Calculated properties

With r²SCAN, we obtain for MnFeAl2 (space group Cmmm) a G of 80.2 GPa, an elastic modulus (E) of 197 GPa, a lateral contraction ratio ν of 0.23, a crystal density of 5.11 g/cc, a bulk modulus of elasticity of 119 GPa and an A_U of 1.4.
Calculations on NaCeScCl6 (space group C2/c) with r2SCAN+U yield an electron band mass of 22.00 m0.
With r²SCAN, we obtain for Sc2AgIn3 (space group Pmm2) an interband contribution to ε_2 at 0.5 eV of 46, an interband contribution to ε_2 at 0.75 eV of 27, an interband contribution to ε_2 at 1 eV of 33, an interband contribution to ε_2 at 1.25 eV of 31, an interband contribution to ε_2 at 1.5 eV of 24 and an interband contribution to ε_2 at 2 eV of 21.
Calculations on C15H17BrN2O4 (space group P21) with r²SCAN yield a r2SCAN band gap without spin-orbit coupling of 4.60 eV.
Calculations on BaNiRh2 (space group R3m) with r²SCAN yield a ΔE_f of -0.09 eV/atom.
Calculations on CuAg12Au3 (space group P4/mmm) with r²SCAN yield a ΔE_f of -0.02 eV/atom.
Calculations on Cu2ZnGa (space group Pmmn) with r²SCAN yield a Zn quadrupolar coupling constant C_Q (absolute value) of 0.915 MHz, a highest nuclear quadrupole resonance frequency of zinc of 0.244 MHz, an electric field gradient V_zz at Ga of -0.94 ×10²¹ V/m², a (V_xx − V_yy)/V_zz at the Ga site of 0.45, a Ga quadrupolar coupling constant C_Q (absolute value) of 3.88 MHz and a highest nuclear quadrupole resonance frequency of gallium of 2.01 MHz.
With HSE, we obtain for Ruddlesden-Popper Sr4Ru3O10 (space group I4/mmm) a computed bandgap E_g for a single spin orientation of 1.33 eV.
Calculations on K2TiHF7 (space group P21/m) with r²SCAN yield an average partial charge on potassium by Bader partitioning of 0.92 e, an average partial charge on titanium by Bader partitioning of 2.54 e, an average partial charge on hydrogen by Bader partitioning of 0.75 e and an average partial charge on fluorine by Bader partitioning of -0.73 e.
With r²SCAN, we obtain for MoMnAs2 (space group Pmn21) a G of 81.3 GPa, an elastic modulus (E) of 199 GPa, a lateral contraction ratio ν of 0.22, a crystal density of 7.75 g/cc, a bulk modulus of elasticity of 119 GPa and an A_U of 0.41.
Calculations on Ca3PdAg2 (space group Cmmm) with r²SCAN yield an average partial charge on calcium by Bader partitioning of 1.34 e, an average partial charge on palladium by Bader partitioning of -1.57 e and an average partial charge on silver by Bader partitioning of -1.22 e.
With HSE, we obtain for Rb4Cd3F10 (space group I4/mmm) a computed smallest valence-to-conduction band separation at the same k-point of 6.71 eV and a computed band gap with SOC of 5.43 eV.
Calculations on Tl2TaF7 (space group C2/c) with r²SCAN yield an average partial charge on thallium by Bader partitioning of 0.92 e, an average partial charge on tantalum by Bader partitioning of 3.28 e and an average partial charge on fluorine by Bader partitioning of -0.73 e.
Calculations on Y2PdAl6Si4 (space group R-3m) with r²SCAN yield a cell volume per atom of 19.4 Å^3/atom.
Calculations on Fe3AgN (space group Pm-3m) with r²SCAN yield a minimum iron–nitrogen bond distance d_min of 1.94 Å and a minimum iron–silver bond distance d_min of 2.74 Å.
With r2SCAN shifted to the HSE06 gap, we obtain for Li5ScCl8 (space group Cmmm) a long-wavelength refractive index of 1.72, a high-frequency dielectric constant of 2.97, a refractive index n (λ = 589 nm) of 1.75, a static electronic birefringence of 0.012, a Δn(589 nm) of 0.014 and a V-number of 41.